4H-SiC, chlorine substituting for carbon neighboring vanadium substituting for silicon, 4H polytype, charge 0, spin 1, on the quasi-cubic site of C and the quasi-cubic site of Si, about Cs symmetry, nucleus: C with 3 Si at 1.84 Å and 1 V at 1.98 Å, 1.98 Å from the atom with the most spin, mean of 3 alike by DFT-HSE06 -> isotropic ¹³C hyperfine coupling a -10.8 MHz, axial ¹³C hyperfine coupling b (A∥ = a + 2b) 1.53 MHz, net spin on the atom (in its Voronoi cell) -0.001 electrons, net s spin on the atom (in its PAW sphere) -0.003 electrons, net p spin on the atom (in its PAW sphere) -0.015 electrons
C [Fd-3m], B on C's site next to Be on C's site, charge 0, spin 1/2, about Cs symmetry, nucleus: C with 4 C at 1.50 to 1.55 Å, 1.5 Å from the atom with the most spin, mean of 2 alike by DD-PBE0 on HSE06 geometries (remark: probably depends on the cell's size) -> isotropic ¹³C hyperfine coupling a -6.33 MHz, axial ¹³C hyperfine coupling b (A∥ = a + 2b) 2.75 MHz, net spin on the atom (in its Voronoi cell) 0.013 electrons